formula & system & functional & remark & result \\
\hline
2×1-reconstructed Ge(001), otherwise H-terminated & reaction SiH3* + H* → SiH2* + H2(g) (elimination from an adsorbed fragment; the group's H leaves with the other site's H) at neighbouring atoms of two dimers in one row (Ge-SiH3 and Ge-H), surface supercell of 2.56 nm² & rev-vdW-DF2//r2SCAN+rVV10 & not checked against measurements & reverse barrier height with respect to the products in their adsorbed state 1.44 eV \\
β-Si₃N₄(0001) with mixed NH₂ (6.0 per nm²) and NH (6.0 per nm²) termination & reaction N-GaEt2* + NH3 → N-GaEt(NH2)* + C2H6 (co-reactant's ligand exchange; following N-H* + GaEt3 → N-GaEt2* + C2H6; the grafted Ga is bonded to one N and one NH2 of the surface), surface supercell of 1.50 nm² & RPBE//r2SCAN+rVV10 & r2SCAN+rVV10 missed its lab check on barriers & E_rev‡, largest minimum-to-saddle rise 2.57 eV \\